Boltzmann equation in r²SCAN gives LiBeAs (P4/nmm) an off-diagonal fraction κOD/κL at 300 K (BTE, r2SCAN) of 2 %, a r2SCAN direction-averaged lattice thermal conductivity κL at 300 K of 8.19 W/m-K, an anisotropy factor κ_lat(max)/κ_lat(min) at T = 300 K from the BTE with the r2SCAN meta-GGA of 2.15, a lowest principal lattice thermal conductivity at 300 K from the phonon Boltzmann equation with r2SCAN force constants of 4.63 W/m-K and a mean ratio of phonon line width to phonon frequency at 300 K (DFT-BTE, r2SCAN) of 3.0 %.

r2SCAN gives Cs3GaF6 (Fm-3m) (remark: without LO-TO splitting) a top zone-centre optical mode of 537 cm-1.